{"compound": "gas-phase reaction Lu(OiPr)3 → Lu(OiPr)2 + OiPr", "method": "a collision-limit estimate on ωB97M-V//PBE0-D3(BJ)", "remark": "not checked against measurements", "log10 of an upper bound on the high-pressure rate constant in s⁻¹ at 200 °C": -31.6, "log10 of an upper bound on the high-pressure rate constant in s⁻¹ at 300 °C": -22.8, "log10 of an upper bound on the high-pressure rate constant in s⁻¹ at 400 °C": -16.7}
{"compound": "H interstitial near the Al2O3/GaN(0001) interface", "system": "0.8 Å into the GaN from interface 2, the N face, (000-1), of GaN against Al2O3, bonded to 1 N at charge +1, bonded to 3 Al at charge -1", "method": "r²SCAN", "remark": "one site in one model; its depth differs with its charge; the same calculation in HSE06 missed its lab check", "thermodynamic charge-state transition energy (+1/-1) from the valence band top of GaN [eV]": 2.30}
{"compound": "Cl at the coincidence heterointerface of Cu(111) on Si-terminated 3C-SiC(111)", "system": "one solute atom per 0.72 nm², matched at 13:9 surface cells, rotated by 13.9°, SiC strained by -1.4% and -1.4%", "method": "PBEsol", "remark": "the same calculation in r2SCAN missed its lab check; an idealized interface, with no sites tried inside the SiC; the conductor would break within itself first", "change in Griffith work of interfacial separation per solute atom (Rice-Wang, negative if embrittling), solute on the copper fracture surface [eV]": -2.24}
{"compound": "Te-substituted Pca2₁ ZrO2, 3.12% of cation sites", "system": "stress-free, one quasi-random Zr31TeO64 cell, uniform polarization reversal through the tetragonal structure", "method": "r²SCAN+rVV10", "remark": "not checked against measurements", "polarization switching barrier [meV per formula unit]": 53.8, "end-point energy difference of the switching path (final minus initial) at fixed dopant arrangement [meV per formula unit]": 0.1, "spontaneous polarisation along c, taken as half the switched charge [μC cm⁻²]": 51.7}